First-principles data

r2SCAN shifted to the HSE06 gap run on K2NaHgF6 in P21/c finished: n (λ = 589 nm, E at 10° to a) = 1.51, refractive index along the b axis at 589 nm = 1.64, refractive index at 589 nm at 25° to the c axis = 1.77
r2SCAN shifted to the HSE06 gap run on LiBi2RuO6 in P21/c, no. 14 finished: n (λ = 589 nm, E at 15° to a) = 3.64, refractive index along the b axis at 589 nm = 3.87, refractive index at 589 nm at 20° to the c axis = 4.23